DFT (PBEsol) predicts that Ga on Ta's site in Ta [Im-3m] (remark: this method missed its lab check) has an isotropic elastic dipole (positive for lattice expansion) of -3.2 eV.

DFT (r2SCAN) predicts that a Sb dopant on a Ga site (Sb(Ga)) in zincblende GaP [#216] (in its lowest form at each charge) (remark: not checked against measurements) has a principal value of the isotropic elastic dipole tensor, P, for q = 0 (positive = expansive) of 10.0 eV.